Task: estimate the DFT (r2SCAN) result for a single F-for-O substitution in a low-density model of amorphous InGaZnO4 at 5.53 g/cm³ (O site with d(O–Ga) = 1.83 Å, d(O–Zn) = 1.98, 2.49 Å and d(O–In) = 2.16 Å in the defect-free cell, εF at CBM, μ = ½E(F2) and ½E(O2)) (remark: a learned potential made the glass; not checked against measurements; one site in one model).
Answer: defect formation energy E^f[X^q] for q = +1 -0.73 eV

Task: estimate the r2SCAN+rVV10 result for the etch step (*O)2(*S)SiF + CH3F(g) → (*O)(*S)SiF2 + *OCH3 (CH3F breaking the Si-O back bond; S in place of one of the site's O neighbours) on hydroxylated low-cristobalite SiO2(101) with 4.9 non-geminal silanols per nm² (1.63 nm² surface cell).
Answer: length of the newly formed Si-F bond in the product 1.58 Å and length of the newly formed O-C bond in the product 1.43 Å